Calculated properties

According to r2SCAN, an O atom (bonded to 1 In and 2 Ga at 1.84 to 2.17 Å) in a-InGaZnO4 at a low density of 5.53 g/cm³ (pristine, quenched model 1) (remark: such values missed their lab check; a learned potential made the glass) has a ¹⁷O quadrupole coupling C_Q (eQV_zz/h) of 4.44 MHz and a quadrupole asymmetry parameter η of 0.34.